Calculations on the F-decorated (10-12)[1-210] symmetric tilt grain boundary in hcp Ru (1.46 solute atoms/nm²) with DFT (r2SCAN) (remark: this method missed its lab check) yield a min. E_seg, E(most stable segregation site) − E(most stable site in bulk Ru) of -1.14 eV.